We ran r2SCAN on the (21-30) surface of Re3Fe2Si3 in P63/mcm and found that its surface energy is 2.39 J/m².
We ran r2SCAN+U+rVV10 on perovskite ErCrO3 and found that its shear modulus is 111 GPa and its Young's modulus is 284 GPa.